[HSE06 with spin-orbit coupling where it matters, over all directions] BeAg2SiS4 (I-4, #82): conduction-band effective mass = 0.29 m0
[r2SCAN, intrinsic part, bands filled at 300 K] AlCuTa (Amm2, #38): collinear spin Hall conductivity from r2SCAN with spins parallel to the spin current = 251 ħ/e S/cm, spin Hall conductivity (r2SCAN) = -143 ħ/e S/cm
[DFT-r2SCAN] Sc6GeSe5 (C2/m, #12): volume per atom = 20.6 Å3/atom
[DFT-r2SCAN] Pd7Se2 (P21/c): density = 10.54 g/cc, energy above the convex hull of competing phases = 17 meV atom⁻¹, atomization energy per atom = 3.92 eV per atom, DOS at the Fermi level = 0.47 per eV per atom